Computed values

compound	space group	theory	result
CaNiH4	Cmcm	r2SCAN meta-GGA	ΔH<sub>f</sub> -0.44 eV per atom
Sr2NiZn2	C2/m	r2SCAN meta-GGA	volume 25.8 A^3/atom
hexagonal ScZrSe<sub>3</sub>	P-6c2, No. 188	r2SCAN meta-GGA	elastic constant C<sub>11</sub> 78.2 GPa; elastic constant C<sub>12</sub> 24.9 GPa; elastic constant C<sub>13</sub> 20.8 GPa; elastic constant C<sub>33</sub> 138 GPa; elastic constant C<sub>44</sub> 41.9 GPa
monoclinic C<sub>10</sub>H<sub>17</sub>IO<sub>5</sub>	P2<sub>1</sub>, No. 4	r²SCAN+rVV10	average atomic basin volume of carbon from Bader analysis 7.3 Å^3; average atomic basin volume of hydrogen from Bader analysis 6.5 Å^3; average atomic basin volume of oxygen from Bader analysis 14.0 Å^3; average atomic basin volume of iodine from Bader analysis 45.1 Å^3